Calculated properties

transition-state theory on optB88-vdW//r2SCAN+rVV10 predicts that tricarbonyl(trimethylenemethane)ruthenium adsorbed on a full inhibitor layer of 1,3-diisopropylimidazol-2-ylidene (bound by IiPr → C9H15N2* + ½ H2; 1.9 per nm²), less one molecule per cell, on clean ruthenium (0001) surface (in-plane cell area 1.57 nm², pressure of the gas 10 Pa) (remark: not checked against measurements; with estimated vibrations) has a log10 of the equilibrium fractional coverage by the intact molecule, ignoring reactions (250 °C) of 0.0.